Computed values

compound & symmetry & theory & remark & result & observed \\
\hline
NaSbTe2 & R-3m & r2SCAN+rVV10, quasi-harmonic to first order & - & (∂P/∂T)_V at 300 K (r2SCAN) 2.22 MPa/K; Grüneisen γ (300 K, r²SCAN + dispersion correction) 1.71; r²SCAN orientation-averaged coefficient of linear thermal expansion at 300 K 23.1 ppm/°C & - \\
Ag3ZrTe4 & P-43m & Boltzmann equation in r2SCAN & without scattering by electrons; metallic, and in good metals electrons carry most of the heat; the lattice part leaves out scattering by electrons, so may be too high & ratio of κL in the most conductive direction to that in the least conductive at 300 K (Boltzmann transport, r²SCAN) 1.00; r2SCAN BTE phonon thermal conductivity κph in the direction of poorest heat conduction at 300 K 1.15 W m⁻¹ K⁻¹; directionally averaged lattice thermal conductivity κL at 300 K from the r2SCAN phonon BTE 1.15 W m⁻¹ K⁻¹ & - \\
CsLaZnTe3 & Cmcm & r2SCAN+rVV10 & - & calculated density 5.20 g/cc; energy relative to the most stable decomposition products -2 meV per atom; cohesive energy Ec 3.70 eV per atom & density 5.248 g/cm³ (orthorhombic, 153 K, calculated from X-ray cell) \\
rhombohedral Al₂CO (aluminum monoxycarbide) & No. 166 & r2SCAN, of the electrons alone, at long wavelengths & - & linear birefringence 0.131; optical refractive index 2.320 & Al2CO (hexagonal, P63mc): refractive index 2.11 (at 589 nm, in the basal plane) \\